Simulation summary

- CaGa4 (C2/m): r2SCAN volume 19.8 Å³ per atom
- Ag3TaSSe3 (R3m), neutral Ag interstitial (Ag_i), 32-atom supercell, elemental reference states: GAM (remark: doubtful: it includes the strain energy of another functional's geometry) formation energy 1.76 eV
- Ta2Pt9Ni (P4/mmm), neutral vacancy on the Pt sublattice (VPt) (site 3 of 4), cell size N_atoms = 24: BEEF-vdW density of states within about 0.4 eV of the Fermi level 0.752 states/eV per atom, spin polarisation near the Fermi level -26.09 %, net spin moment of the cell 1.955 μB, largest spin moment on one atom 0.630 μB
- BaTaNb3O6 (I4/mmm): TM (remark: doubtful: it includes the strain energy of another functional's geometry) formation energy -2.55 eV per atom
- Nb2CSe2 (P-3m1), neutral Nb interstitial, 35-atom cell: r²SCAN+SOC density of states within about 0.4 eV of the Fermi level 0.418 states/eV per atom
- Fr2Na3Br5 (C2/m), (010) surface plane, 9.3-Å-thick slab: rMS-RPBEl electron affinity 1.46 eV
- Fe4Pt5 (I4/mmm): MEAM (force field) shear modulus (Hill average) 66.25 GPa, Young's modulus (Hill average) 181.5 GPa, elastic constant C11 337.3 GPa, elastic constant C12 145.5 GPa, elastic constant C13 207.3 GPa, elastic constant C33 292.2 GPa
- Zr2Ru3NiGe3 (Amm2): PET-OMat-S (machine-learned potential) volume 15.8 Å³ per atom
- Pb5S4Te (Immm): PET-OMAD-S (machine-learned potential) volume 27.3 Å³ per atom
- GeBi4Te7 (P-3m1), P substituting for Te (site 3 of 4), 1 in 21: MACE-MPA-0 (machine-learned potential) (remark: doubtful: it includes the strain energy of another functional's geometry) substitution energy 1.23 eV
- BaMgPt2In (I-4m2): PBEsol formation energy -0.71 eV per atom
- SrNbIr (P4/nmm), (100) surface plane, 9.1-Å-thick slab: LDA density of states within about 0.2 eV of the Fermi level 1.132 states/eV per atom
- KO3I (P2_1/m), (010) surface plane, 6.4-Å-thick slab: vdW-DF2 electron affinity 2.84 eV
- AgCu4 (C2/m), (001) surface plane, 4.1-Å-thick slab: MS1 (remark: doubtful: it includes the strain energy of another functional's geometry) surface energy 1.68 J/m²
- lanthanum antimonide (LaSb), (110)-cut slab, approximately 15 Å thick, with Lu on the outermost La sites: WC density of states within about 0.2 eV of the Fermi level 0.577 states/eV per atom
- BaCo2Ga3 (Cmcm), neutral Ga-on-Co antisite (GaCo), 24-atom supercell, elemental reference states: PET-OMat-S (machine-learned potential) formation energy 0.07 eV